| Crystal | System | Theory | Remark | Transition level above valence band of amorphous InGaZnO4 (+2/+1) [eV] |
|---|---|---|---|---|
| Cu replacing Ga, plus added H, near the interface of an amorphous SiO2 layer on amorphous InGaZnO4 | depth in a-InGaZnO4 = 2.8 Å, relative to interface 1 | r2SCAN | one site in one model; one charge is only metastable; the glass itself may hold the carrier; involves a charge at which the stack's own anions bond to each other; not checked against measurements | -0.12 |